Computed values

crystal  space group  case  functional  remark  surface formation energy [J m-2]
Sr2Pt2InSn3  Cm  (010) surface, 11.1 Å film  hybrid DFT (HSE06)  doubtful: it includes the strain energy of another functional's geometry  0.90